Task: estimate the transition-state theory on rev-vdW-DF2//r²SCAN+rVV10 result for the etch step (*C)3CH + HF(g) → (*C)2CHF + *CH (HF breaking the C-C back bond) on diamond(111) fully capped with H (one H per top C, 1.0 ML) (supercell cross-section 0.88 nm²) (remark: r2SCAN+rVV10 missed its lab check on barriers).
Answer: log10 of the rate of crossing the barrier in s⁻¹ (from the gas at 1 Torr, per free site, 25 °C) -88.0, log10 of the rate of crossing the barrier in s⁻¹ (from the gas at 1 Torr, per free site, 250 °C) -49.1, log10 of the rate of crossing the barrier in s⁻¹ (from the gas at 1 Torr, per free site, 600 °C) -28.3 and log10 of the rate constant of crossing the barrier in s⁻¹ (from the adsorbed state, 25 °C) -81.7

Task: estimate the transition-state theory on HSE06-D3(BJ)//r²SCAN+rVV10 result for the etch step (*Si)2(*SiH)Si• + SF4(g) → (*Si)2(*SiH)SiF + SF3(g) (the dangling bond taking F from SF4) on H/Si(100)-(2×1) with H-Si-Si-H dimers (supercell cross-section 1.18 nm²) (remark: this method missed its lab check on barriers; semilocal DFT tends to lower or remove radicals' barriers).
Answer: log10 of the rate of crossing the barrier in s⁻¹ (from the gas at 1 Torr, per free site, 25 °C) -0.8, log10 of the rate of crossing the barrier in s⁻¹ (from the gas at 1 Torr, per free site, 250 °C) 0.3, log10 of the rate of crossing the barrier in s⁻¹ (from the gas at 1 Torr, per free site, 600 °C) 1.1, log10 of the rate constant of crossing the barrier in s⁻¹ (from the adsorbed state, 25 °C) 3.5, log10 of the rate constant of crossing the barrier in s⁻¹ (from the adsorbed state, 250 °C) 7.7 and log10 of the rate constant of crossing the barrier in s⁻¹ (from the adsorbed state, 600 °C) 9.9

Q: What does transition-state theory on r²SCAN+rVV10 give for the reaction O-ZnCl* + H2O → O-Zn(OH)* + HCl (co-reactant's ligand exchange; following O-H* + ZnCl2 → O-ZnCl* + HCl; the grafted Zn is bonded to one O and one OH of the surface) on α-cristobalite SiO2(101) with 4.9 single silanols per nm² (1.63 nm² cell) (remark: this method missed its lab check on barriers; the products lie above the transition state)?
A: The log10 of the rate of crossing the barrier in s⁻¹ (from the gas at 1 Torr, per free site, 300 °C) is -0.6, the log10 of the rate of crossing the barrier in s⁻¹ (from the gas at 1 Torr, per free site, 400 °C) is -0.3, the log10 of the rate constant of crossing the barrier in s⁻¹ (from the adsorbed state, 100 °C) is -4.7, the log10 of the rate constant of crossing the barrier in s⁻¹ (from the adsorbed state, 200 °C) is -1.2, the log10 of the rate constant of crossing the barrier in s⁻¹ (from the adsorbed state, 300 °C) is 1.1 and the log10 of the rate constant of crossing the barrier in s⁻¹ (from the adsorbed state, 400 °C) is 2.7.

Task: estimate the transition-state theory on HSE06-D3(BJ)//r²SCAN+rVV10 result for the ligand transfer F* + Htfac → tfac* + HF (tfac = trifluoroacetylacetonate), which hands tfac to a top Hf atom (originally bonded to 5 F and 3 O) on fluorine-terminated m-HfO₂(-111) with a F surface density of 18.3 nm⁻² (1.31 nm^2 surface supercell) (remark: r2SCAN+rVV10 missed its lab check on barriers; the barrier may be largely the molecule's release from another site; the starting site has a lower form; the surface is metastable, as it has a lower form).
Answer: log10 of the rate of crossing the barrier in s⁻¹ (from the gas at 1 Torr, per free site, 150 °C) -7.9, log10 of the rate of crossing the barrier in s⁻¹ (from the gas at 1 Torr, per free site, 250 °C) -6.4, log10 of the rate of crossing the barrier in s⁻¹ (from the gas at 1 Torr, per free site, 350 °C) -5.4, log10 of the rate constant of crossing the barrier in s⁻¹ (from the adsorbed state, 150 °C) -5.8, log10 of the rate constant of crossing the barrier in s⁻¹ (from the adsorbed state, 250 °C) -2.2 and log10 of the rate constant of crossing the barrier in s⁻¹ (from the adsorbed state, 350 °C) 0.2

Q: What does transition-state theory on RPBE//r²SCAN+rVV10 give for the ligand transfer F* + SOCl2 → Cl* + SOFCl, which hands Cl to a top Li atom (originally bonded to 5 F) on (100) facet of LiF (1.18 nm^2 surface supercell) (remark: r2SCAN+rVV10 missed its lab check on barriers; a lower path may exist)?
A: The log10 of the rate of crossing the barrier in s⁻¹ (from the gas at 1 Torr, per free site, 150 °C) is -16.0, the log10 of the rate of crossing the barrier in s⁻¹ (from the gas at 1 Torr, per free site, 250 °C) is -12.9 and the log10 of the rate of crossing the barrier in s⁻¹ (from the gas at 1 Torr, per free site, 350 °C) is -10.7.

Q: What does transition-state theory on r²SCAN+rVV10 give for the reaction H2S(g) → SH* + H* (dissociative adsorption; SH goes to the Ge adatom and H to the Ge rest atom) at an adatom and the nearest rest atom (bare Ge and bare Ge) on clean Ge(111)-2×2 with adatoms (1.66 nm² cell) (remark: this method missed its lab check on barriers)?
A: The log10 of the rate of crossing the barrier in s⁻¹ (from the gas at 1 Torr, per free site, 300 °C) is 3.1, the log10 of the rate of crossing the barrier in s⁻¹ (from the gas at 1 Torr, per free site, 400 °C) is 3.0, the log10 of the rate of crossing the barrier in s⁻¹ (from the gas at 1 Torr, per free site, 500 °C) is 2.9, the log10 of the rate constant of crossing the barrier in s⁻¹ (from the adsorbed state, 300 °C) is 9.5, the log10 of the rate constant of crossing the barrier in s⁻¹ (from the adsorbed state, 400 °C) is 9.7 and the log10 of the rate constant of crossing the barrier in s⁻¹ (from the adsorbed state, 500 °C) is 9.8.

Task: estimate the transition-state theory on r²SCAN+rVV10 result for the reaction O-AlMe2* + H2O → O-AlMe(OH)* + CH4 (co-reactant's ligand exchange; following O-H* + AlMe3 → O-AlMe2* + CH4; the grafted Al is bonded to one O and one OH of the surface) on OH-terminated amorphous Ta₂O₅ (4.7 OH nm⁻²) (slab area 1.27 nm² per cell) (remark: this method missed its lab check on barriers; a lower path may exist; one patch of a glass that a learned potential made).
Answer: log10 of the rate of crossing the barrier in s⁻¹ (from the gas at 1 Torr, per free site, 200 °C) 0.8, log10 of the rate of crossing the barrier in s⁻¹ (from the gas at 1 Torr, per free site, 300 °C) 0.9, log10 of the rate of crossing the barrier in s⁻¹ (from the gas at 1 Torr, per free site, 400 °C) 0.9, log10 of the rate constant of crossing the barrier in s⁻¹ (from the adsorbed state, 100 °C) -0.6, log10 of the rate constant of crossing the barrier in s⁻¹ (from the adsorbed state, 200 °C) 2.1 and log10 of the rate constant of crossing the barrier in s⁻¹ (from the adsorbed state, 300 °C) 3.8

Task: estimate the transition-state theory on r²SCAN+rVV10 result for the reaction GaMe3 → GaMe2* + Me* (dissociative adsorption) on clean Al(111) (periodic surface cell, 1.10 nm²) (remark: this method missed its lab check on barriers).
Answer: log10 of the rate of crossing the barrier in s⁻¹ (from the gas at 1 Torr, per free site, 300 °C) 4.2, log10 of the rate of crossing the barrier in s⁻¹ (from the gas at 1 Torr, per free site, 400 °C) 3.7, log10 of the rate constant of crossing the barrier in s⁻¹ (from the adsorbed state, 100 °C) 11.7, log10 of the rate constant of crossing the barrier in s⁻¹ (from the adsorbed state, 200 °C) 11.9, log10 of the rate constant of crossing the barrier in s⁻¹ (from the adsorbed state, 300 °C) 12.1 and log10 of the rate constant of crossing the barrier in s⁻¹ (from the adsorbed state, 400 °C) 12.2

Task: estimate the transition-state theory on HSE06-D3(BJ)//r²SCAN+rVV10 result for the reaction SiH3CH3(g) → SiH3* + CH3* (dissociative adsorption; SiH3 goes to the Sn atom and CH3 to the Ge atom) at neighbouring atoms of two dimers in one row (bare Ge and bare Sn) on otherwise H-covered Ge(001)-2×1 (2.56 nm² cell) (remark: r2SCAN+rVV10 missed its lab check on barriers).
Answer: log10 of the rate of crossing the barrier in s⁻¹ (from the gas at 1 Torr, per free site, 300 °C) -5.5, log10 of the rate of crossing the barrier in s⁻¹ (from the gas at 1 Torr, per free site, 400 °C) -4.5, log10 of the rate of crossing the barrier in s⁻¹ (from the gas at 1 Torr, per free site, 500 °C) -3.8, log10 of the rate constant of crossing the barrier in s⁻¹ (from the adsorbed state, 300 °C) 0.0, log10 of the rate constant of crossing the barrier in s⁻¹ (from the adsorbed state, 400 °C) 1.7 and log10 of the rate constant of crossing the barrier in s⁻¹ (from the adsorbed state, 500 °C) 3.0

Q: What does transition-state theory on ωB97M-V//r²SCAN+rVV10 give for the reaction GeH4(g) → GeH3* + H* (dissociative adsorption; GeH3 goes to the In atom and H to the P atom) at two bonded surface atoms (bare In and bare P) on unpassivated clean InP(110) surface (periodic surface cell, 1.47 nm²) (remark: r2SCAN+rVV10 missed its lab check on barriers)?
A: The log10 of the rate of crossing the barrier in s⁻¹ (from the gas at 1 Torr, per free site, 400 °C) is -5.3, the log10 of the rate of crossing the barrier in s⁻¹ (from the gas at 1 Torr, per free site, 550 °C) is -3.6, the log10 of the rate of crossing the barrier in s⁻¹ (from the gas at 1 Torr, per free site, 700 °C) is -2.4, the log10 of the rate constant of crossing the barrier in s⁻¹ (from the adsorbed state, 400 °C) is 1.3, the log10 of the rate constant of crossing the barrier in s⁻¹ (from the adsorbed state, 550 °C) is 3.4 and the log10 of the rate constant of crossing the barrier in s⁻¹ (from the adsorbed state, 700 °C) is 4.8.

Task: estimate the transition-state theory on HSE06-D3(BJ)//r²SCAN+rVV10 result for the reaction GeH4(g) → GeH3* + H* (dissociative adsorption; GeH3 goes to the N atom and H to the Ga atom) at two top atoms that face each other across a trough (bare Ga and bare N) on clean GaN(10-10) (1.32 nm² cell) (remark: r2SCAN+rVV10 missed its lab check on barriers).
Answer: log10 of the rate of crossing the barrier in s⁻¹ (from the gas at 1 Torr, per free site, 700 °C) 3.8, log10 of the rate of crossing the barrier in s⁻¹ (from the gas at 1 Torr, per free site, 900 °C) 3.7, log10 of the rate of crossing the barrier in s⁻¹ (from the gas at 1 Torr, per free site, 1100 °C) 3.6, log10 of the rate constant of crossing the barrier in s⁻¹ (from the adsorbed state, 700 °C) 10.5, log10 of the rate constant of crossing the barrier in s⁻¹ (from the adsorbed state, 900 °C) 10.7 and log10 of the rate constant of crossing the barrier in s⁻¹ (from the adsorbed state, 1100 °C) 10.9

Q: What does transition-state theory on HSE06-D3(BJ)//r²SCAN+rVV10 give for the reaction N-AlMe(OiPr)* + N2H4 → N-Al(OiPr)(NHNH2)* + CH4 (co-reactant's ligand exchange; following N-H* + AlMe2(OiPr) → N-AlMe(OiPr)* + CH4; the grafted Al is bonded to one N and one NH2 of the surface) on AlN(10-10) surface terminated by one NH₂ per top-layer Al and one H per top-layer N (periodic surface cell, 0.93 nm²) (remark: r2SCAN+rVV10 missed its lab check on barriers; a higher saddle may lie on the way; a lower path may exist)?
A: The log10 of the rate of crossing the barrier in s⁻¹ (from the gas at 1 Torr, per free site, 100 °C) is -13.0, the log10 of the rate of crossing the barrier in s⁻¹ (from the gas at 1 Torr, per free site, 200 °C) is -9.8, the log10 of the rate of crossing the barrier in s⁻¹ (from the gas at 1 Torr, per free site, 300 °C) is -7.7, the log10 of the rate of crossing the barrier in s⁻¹ (from the gas at 1 Torr, per free site, 400 °C) is -6.2, the log10 of the rate constant of crossing the barrier in s⁻¹ (from the adsorbed state, 100 °C) is -9.0 and the log10 of the rate constant of crossing the barrier in s⁻¹ (from the adsorbed state, 200 °C) is -4.4.

Task: estimate the transition-state theory on HSE06-D3(BJ)//r²SCAN+rVV10 result for the reaction Ga-N-H* + AlMe3 → Ga-N-AlMe2* + CH4 (next cycle's ligand exchange; following N-H* + GaMe3 → N-GaMe2* + CH4 and then N-GaMe2* + NH3 → N-GaMe(NH2)* + CH4 and then N-GaMe(NH2)* + NH3 → N-Ga(NH2)2* + CH4; the grafted Ga is bonded to one N and one NH2 of the surface) on (0001) face of β-Si₃N₄ bearing 6.0 NH₂ and 6.0 NH per 100 Å² (slab area 1.50 nm² per cell) (remark: r2SCAN+rVV10 missed its lab check on barriers).
Answer: log10 of the rate of crossing the barrier in s⁻¹ (from the gas at 1 Torr, per free site, 400 °C) 2.6, log10 of the rate constant of crossing the barrier in s⁻¹ (from the adsorbed state, 100 °C) -6.0, log10 of the rate constant of crossing the barrier in s⁻¹ (from the adsorbed state, 200 °C) -1.9, log10 of the rate constant of crossing the barrier in s⁻¹ (from the adsorbed state, 300 °C) 0.9 and log10 of the rate constant of crossing the barrier in s⁻¹ (from the adsorbed state, 400 °C) 2.8

Task: estimate the transition-state theory on RPBE//r²SCAN+rVV10 result for the reaction NH3(g) → NH2* + H* (dissociative adsorption; NH2 goes to the In atom and H to the As atom) at two bonded surface atoms (bare In and bare As) on unpassivated clean InAs(110) surface (periodic surface cell, 1.57 nm²) (remark: r2SCAN+rVV10 missed its lab check on barriers).
Answer: log10 of the rate of crossing the barrier in s⁻¹ (from the gas at 1 Torr, per free site, 400 °C) -6.9, log10 of the rate of crossing the barrier in s⁻¹ (from the gas at 1 Torr, per free site, 550 °C) -5.0, log10 of the rate of crossing the barrier in s⁻¹ (from the gas at 1 Torr, per free site, 700 °C) -3.7, log10 of the rate constant of crossing the barrier in s⁻¹ (from the adsorbed state, 400 °C) -0.6, log10 of the rate constant of crossing the barrier in s⁻¹ (from the adsorbed state, 550 °C) 1.9 and log10 of the rate constant of crossing the barrier in s⁻¹ (from the adsorbed state, 700 °C) 3.7

Task: estimate the transition-state theory on r²SCAN+rVV10 result for the reaction O-Zr(C5H5)(NMe2)2* + O3 → O-Zr(C5H5)(NMe2)(NMeCH2-OOOH)* (oxidant's insertion; following O-H* + ZrCp(NMe2)3 → O-Zr(C5H5)(NMe2)2* + HNMe2; the grafted Zr is bonded to two O of the surface) on hydroxylated m-ZrO₂(-111) (4.5 bridging OH nm⁻²) (periodic surface cell, 1.33 nm²) (remark: not checked against measurements; a barrierless path may exist; a lower path may exist; a spin crossing wasn't calculated; one determinant describes ozone poorly; other bonds change too).
Answer: log10 of the rate of crossing the barrier in s⁻¹ (from the gas at 1 Torr, per free site, 400 °C) 4.7

Task: estimate the transition-state theory on ωB97M-V//r²SCAN+rVV10 result for the reaction O-Sn(OMe)3* + H2O → O-Sn(OH)(OMe)2* + MeOH (co-reactant's ligand exchange; following O-H* + Sn(OMe)4 → O-Sn(OMe)3* + MeOH; the grafted Sn is bonded to one O and one OH of the surface) on OH-covered wurtzite ZnO(0001) with 5.6 bridging OH groups per nm² (periodic surface cell, 1.08 nm²) (remark: r2SCAN+rVV10 missed its lab check on barriers; a higher saddle may lie on the way; the barrier may be largely the molecule's release from another site; the polar slab has an unscreened field; the products lie above the transition state).
Answer: log10 of the rate of crossing the barrier in s⁻¹ (from the gas at 1 Torr, per free site, 200 °C) 4.8, log10 of the rate of crossing the barrier in s⁻¹ (from the gas at 1 Torr, per free site, 300 °C) 4.3, log10 of the rate of crossing the barrier in s⁻¹ (from the gas at 1 Torr, per free site, 400 °C) 4.0, log10 of the rate constant of crossing the barrier in s⁻¹ (from the adsorbed state, 100 °C) 2.4, log10 of the rate constant of crossing the barrier in s⁻¹ (from the adsorbed state, 200 °C) 4.9 and log10 of the rate constant of crossing the barrier in s⁻¹ (from the adsorbed state, 300 °C) 6.5

Q: What does transition-state theory on r²SCAN+rVV10 give for the etch step NF3(g) → 2 F (each on 1 Ti) + NF (on 1 O), with the surface's Ti-O parted (NF3 breaking its N-F bond) on (110)-oriented rutile TiO₂ with a bare surface (1.15 nm^2 surface supercell) (remark: not checked against measurements; sensitive to the slab's thickness)?
A: The log10 of the rate of crossing the barrier in s⁻¹ (from the gas at 1 Torr, per free site, 25 °C) is -0.1, the log10 of the rate of crossing the barrier in s⁻¹ (from the gas at 1 Torr, per free site, 250 °C) is 0.7, the log10 of the rate of crossing the barrier in s⁻¹ (from the gas at 1 Torr, per free site, 600 °C) is 1.3, the log10 of the rate constant of crossing the barrier in s⁻¹ (from the adsorbed state, 25 °C) is 3.6, the log10 of the rate constant of crossing the barrier in s⁻¹ (from the adsorbed state, 250 °C) is 7.4 and the log10 of the rate constant of crossing the barrier in s⁻¹ (from the adsorbed state, 600 °C) is 9.5.

Q: What does transition-state theory on RPBE//r²SCAN+rVV10 give for the reaction Ni(CO)4 → Ni(CO)3* + CO (neutral ligand's displacement) on (0001)-oriented α-Al₂O₃ with a hydroxylated surface, 15.3 bridge-bonded OH per nm² (periodic surface cell, 1.37 nm²) (remark: not checked against measurements)?
A: The log10 of the rate of crossing the barrier in s⁻¹ (from the gas at 1 Torr, per free site, 100 °C) is -16.9, the log10 of the rate of crossing the barrier in s⁻¹ (from the gas at 1 Torr, per free site, 200 °C) is -12.7, the log10 of the rate of crossing the barrier in s⁻¹ (from the gas at 1 Torr, per free site, 300 °C) is -9.9 and the log10 of the rate of crossing the barrier in s⁻¹ (from the gas at 1 Torr, per free site, 400 °C) is -8.0.

Q: What does transition-state theory on RPBE//r²SCAN+rVV10 give for the reaction Al(CH3)3(g) → Al(CH3)2* + CH3* (dissociative adsorption) at the two atoms of one dimer (bare As and bare As) on c(4×4)β reconstruction of clean AlAs(001) (the block's centre dimer, cell area 1.28 nm²) (remark: r2SCAN+rVV10 missed its lab check on barriers)?
A: The log10 of the rate of crossing the barrier in s⁻¹ (from the gas at 1 Torr, per free site, 400 °C) is -12.9, the log10 of the rate of crossing the barrier in s⁻¹ (from the gas at 1 Torr, per free site, 550 °C) is -10.3 and the log10 of the rate of crossing the barrier in s⁻¹ (from the gas at 1 Torr, per free site, 700 °C) is -8.5.

Task: estimate the transition-state theory on HSE06-D3(BJ)//r²SCAN+rVV10 result for the ligand transfer F* + SiHCl(CH3)2 → H* + SiFCl(CH3)2, which hands H to a top Al atom (originally bonded to 5 F) on 5-fold site of α-AlF₃(01-12) (1.92 nm^2 surface supercell) (remark: r2SCAN+rVV10 missed its lab check on barriers; a lower path may exist).
Answer: log10 of the rate of crossing the barrier in s⁻¹ (from the gas at 1 Torr, per free site, 150 °C) -14.6, log10 of the rate of crossing the barrier in s⁻¹ (from the gas at 1 Torr, per free site, 250 °C) -11.9, log10 of the rate of crossing the barrier in s⁻¹ (from the gas at 1 Torr, per free site, 350 °C) -10.0, log10 of the rate constant of crossing the barrier in s⁻¹ (from the adsorbed state, 150 °C) -13.6, log10 of the rate constant of crossing the barrier in s⁻¹ (from the adsorbed state, 250 °C) -8.7 and log10 of the rate constant of crossing the barrier in s⁻¹ (from the adsorbed state, 350 °C) -5.3

Task: estimate the transition-state theory on HSE06-D3(BJ)//r²SCAN+rVV10 result for the reaction O-H* + InCp → O-In* + CpH (first ligand exchange) on OH-terminated amorphous InGaZnO₄ (6.9 OH nm⁻²) (slab area 1.16 nm² per cell) (remark: r2SCAN+rVV10 missed its lab check on barriers; a higher saddle may lie on the way; one patch of a glass that a learned potential made).
Answer: log10 of the rate of crossing the barrier in s⁻¹ (from the gas at 1 Torr, per free site, 100 °C) 4.5, log10 of the rate of crossing the barrier in s⁻¹ (from the gas at 1 Torr, per free site, 200 °C) 3.9, log10 of the rate of crossing the barrier in s⁻¹ (from the gas at 1 Torr, per free site, 300 °C) 3.5, log10 of the rate of crossing the barrier in s⁻¹ (from the gas at 1 Torr, per free site, 400 °C) 3.2, log10 of the rate constant of crossing the barrier in s⁻¹ (from the adsorbed state, 100 °C) 4.8 and log10 of the rate constant of crossing the barrier in s⁻¹ (from the adsorbed state, 200 °C) 6.6